Q: What does DFT (r2SCAN) give for KRhSe₂ (No. 160)?
A: The volume is 23 Å³ per atom.

Q: What does GAM give for VRh (No. 65)?
A: The lowest optical phonon at the zone centre (negative if imaginary) is 141.3 cm⁻¹.

Q: What does DFT-PBEsol give for Cu₂Ga₂Te₃S (No. 5)?
A: The lowest optical phonon at the zone centre (negative if imaginary) is 59.65 cm⁻¹.

Task: estimate the PET-OMAD-S (machine-learned potential) result for CaIrGaAl (R3m).
Answer: shear modulus (Hill average) 28.38 GPa, Young's modulus (Hill average) 74.04 GPa, elastic constant C11 157.8 GPa, elastic constant C12 87.68 GPa, elastic constant C13 24.85 GPa and elastic constant C33 65.15 GPa

Task: estimate the hybrid DFT (HSE06) result for Tl₂HSBr (No. 11) (uniaxially strained by -1% along [100]).
Answer: calculated smallest direct gap 2.504 eV

Task: estimate the DFT-PBEsol result for Y₄Co₄InGa (No. 12).
Answer: volume 18 Å³ per atom

Task: estimate the GAM result for ScGe (Cmcm) (+1.5% shear strain between [001] and [100]).
Answer: calculated band gap 0.0 eV

Q: What does DFT-PBEsol give for Zn2SeS (P-4m2)?
A: The volume is 21 Å³ per atom.